ZnCdSe₂ (#26) by r2SCAN => density 5.434 g/cm³, mean distance to the nearest neighbour 2.504 Å, lattice constant a 4.140 Å, lattice constant b 7.253 Å, lattice constant c 6.833 Å, mean distance from the Zn site to its 4 nearest neighbours 2.467 Å
GaAl₂As₂Sb (#6) by PBEsol => lowest optical phonon at the zone centre (negative if imaginary) 42.80 cm⁻¹
SiC (#44), external pressure of 10 GPa by vdW-DF2 => computed smallest direct gap 2.322 eV; vs measured: SiC (3C, F-43m) at ambient pressure: smallest direct gap = 6.0 eV (298 K)
RbPbIrH₆ (#156) by PET-OMAD-S (machine-learned potential) => bulk modulus 25 GPa
AlFeB2O6 (R-3) by PBEsol (remark: not the ground state) => shear modulus (Hill average) 112.5 GPa, Young's modulus (Hill average) 284.2 GPa, elastic constant C11 434.0 GPa, elastic constant C12 146.4 GPa, elastic constant C13 106.8 GPa, elastic constant C33 269.0 GPa
ScCuSe₂ (#12) by r2SCAN (remark: without LO-TO splitting) => highest zone-center phonon frequency 269 cm-1
PbTl₂Se₂O₈ (#166) by PBEsol (remark: without LO-TO splitting) => highest zone-center phonon frequency 842 cm-1
TiSn₂S₃Se₃ (#156) by HSE06+D3(BJ) => formation energy -0.80 eV/atom
CsTiO₆I (#149), -2% biaxial strain parallel to (0001) by PBEsol+DMFT => largest lasting moment of a d shell in the paramagnet 0.000 μB, largest instantaneous moment of a d shell 1.153 μB
CdHgZn₂S₄ (#8), external pressure of 4 GPa by r2SCAN (remark: without LO-TO splitting) => highest zone-center phonon frequency 342 cm-1
In₃P₂As (#31) by PBEsol => formation energy -0.19 eV/atom
TiCuZnCd (Pmmm), on the lattice of TiCuZnAl by r2SCAN => mean distance to the nearest neighbour 2.705 Å, mean distance from the Cd site to its 12 nearest neighbours 2.720 Å
PoCl (#12) by rVV10 => formation energy -0.55 eV/atom
BaSrScSbO₆ (#8) by SevenNet-l3i5 (machine-learned potential) (remark: doubtful: the cell and its end members may not have kept one structure) => energy of mixing from Sr2ScSbO6 and Ba2ScSbO6 in the C2/m structure 11.30 meV/atom
Be4Se3O (P-43m) by r2SCAN => formation energy -1.16 eV/atom
Cd2MnI5Cl (Cm), -3% uniaxial strain along [100] by HSE06 => largest spin moment on one atom 4.571 μB